Simulation summary

| Formula | Space group | Case | Functional | Average volume per atom [Å³/atom] |
|---|---|---|---|---|
| AlIn2N3 | P3m1, #156 | under uniaxial strain of +0.5% in the [0001] direction | PBEsol | 13.8 |
| TaSc2C2 | C2/c, #15 | -3% biaxial strain parallel to (001) | r2SCAN | 13.9 |
| PtPd2Ga | Fmmm | - | r2SCAN | 14.9 |
| BaPb2Te3 | P-3m1 | -1% biaxial strain in the (0001) plane | AM05 | 36.3 |